We ran r²SCAN+D3(BJ) on CaSrRb₂AsP [Pm] (+3% uniaxial strain parallel to [100]) and found that its calculated Eg (direct) is 1.664 eV.